Simulation summary

At the r2SCAN+U level, NaLiMnCl6 (P312) shows a distance between the nearest manganese and chlorine atoms of 2.30 Å, a distance between the nearest lithium and chlorine atoms of 2.50 Å and a distance between the nearest sodium and chlorine atoms of 2.83 Å. At the r2SCAN level, PbBeSiO4 (Cm) shows a distance between the nearest beryllium and oxygen atoms of 1.61 Å, a distance between the nearest silicon and oxygen atoms of 1.62 Å and a distance between the nearest lead and oxygen atoms of 2.34 Å. At the r2SCAN+rVV10 level, Fr2PaCl6 (P-3m1) shows a distance between the nearest protactinium and chlorine atoms of 2.65 Å and a distance between the nearest francium and chlorine atoms of 3.68 Å. At the r2SCAN level, Ca3Pd7Si4 (C2/m) shows a distance between the nearest palladium and silicon atoms of 2.40 Å, a distance between the nearest calcium and palladium atoms of 2.94 Å and a distance between the nearest calcium and silicon atoms of 2.96 Å. At the r2SCAN level, Ni3Ir2Zn (P-1) shows a distance between the nearest nickel and zinc atoms of 2.51 Å and a distance between the nearest nickel and iridium atoms of 2.53 Å. According to r2SCAN, Eu3OsO7 (Cmcm) has a distance between the nearest osmium and oxygen atoms of 1.95 Å and a distance between the nearest europium and oxygen atoms of 2.24 Å. According to r2SCAN, Ni5Pt4Cu4 (I4/m) has a nearest-neighbour Ni–Ni distance of 2.50 Å, a nearest-neighbour Cu–Cu distance of 2.51 Å and a distance between the nearest nickel and platinum atoms of 2.53 Å. According to r2SCAN, Sc3Ag4Ga2 (C2/m) has a distance between the nearest silver and gallium atoms of 2.57 Å, a distance between the nearest scandium and silver atoms of 3.00 Å and a distance between the nearest scandium and gallium atoms of 3.02 Å. At the r2SCAN level, CaMg9Pd3 (C2/m) shows a distance between the nearest magnesium and palladium atoms of 2.73 Å and a distance between the nearest calcium and magnesium atoms of 3.29 Å. At the r2SCAN+rVV10 level, Hg3In2Se6 (R3) shows a distance between the nearest mercury and selenium atoms of 2.57 Å and a distance between the nearest indium and selenium atoms of 2.59 Å. According to r2SCAN, ErTaO4 (P2/c) has a distance between the nearest tantalum and oxygen atoms of 1.87 Å and a distance between the nearest erbium and oxygen atoms of 2.26 Å. According to r2SCAN, CaAuF4 (I4/mcm) has a distance between the nearest gold and fluorine atoms of 2.12 Å and a distance between the nearest calcium and fluorine atoms of 2.36 Å. According to r2SCAN, V3Rh3Pd2 (Pmmm) has a distance between the nearest vanadium and rhodium atoms of 2.63 Å, a distance between the nearest vanadium and palladium atoms of 2.68 Å and a distance between the nearest rhodium and palladium atoms of 2.70 Å. At the r2SCAN+rVV10 level, C13H10BrNO2 (P-1) shows a distance between the nearest carbon and bromine atoms of 1.90 Å. At the r2SCAN level, ScHf2Ge2 (P4/mbm) shows a nearest-neighbour Ge–Ge distance of 2.69 Å, a distance between the nearest hafnium and germanium atoms of 2.76 Å and a distance between the nearest scandium and germanium atoms of 2.78 Å. At the r2SCAN+U level, Mn12O5F19 (P1) shows a distance between the nearest manganese and oxygen atoms of 1.87 Å and a distance between the nearest manganese and fluorine atoms of 1.93 Å. According to r2SCAN, Y6Ir5Al7 (P6_3/mcm) has a distance between the nearest iridium and aluminum atoms of 2.65 Å and a distance between the nearest yttrium and iridium atoms of 2.98 Å. According to r2SCAN, Ba4CuAu (P2_1/c) has a distance between the nearest barium and copper atoms of 3.25 Å and a distance between the nearest barium and gold atoms of 3.28 Å. According to r2SCAN+U, K3CeAc2O6 (C2/m) has a distance between the nearest cerium and oxygen atoms of 2.44 Å, a distance between the nearest actinium and oxygen atoms of 2.54 Å and a distance between the nearest potassium and oxygen atoms of 2.84 Å. At the r2SCAN level, AgBi2PdO6 (R3) shows a distance between the nearest palladium and oxygen atoms of 2.00 Å, a distance between the nearest silver and oxygen atoms of 2.25 Å and a distance between the nearest bismuth and oxygen atoms of 2.31 Å. According to r2SCAN, CaAg2In2 (P4/nmm) has a distance between the nearest silver and indium atoms of 2.67 Å and a distance between the nearest calcium and silver atoms of 3.42 Å. According to r2SCAN, Nb2Pt9Ag (P4/mmm) has a distance between the nearest niobium and platinum atoms of 2.68 Å, a nearest-neighbour Pt–Pt distance of 2.77 Å and a distance between the nearest platinum and silver atoms of 2.82 Å. According to r2SCAN, Y2Cu2Sn (Cmmm) has a nearest-neighbour Cu–Cu distance of 2.50 Å, a distance between the nearest copper and tin atoms of 2.76 Å and a distance between the nearest yttrium and copper atoms of 2.90 Å. According to r2SCAN+rVV10, Rb7NbAs4 (Pmn2_1) has a distance between the nearest niobium and arsenic atoms of 2.49 Å, a distance between the nearest rubidium and arsenic atoms of 3.28 Å and a nearest-neighbour Rb–Rb distance of 3.39 Å.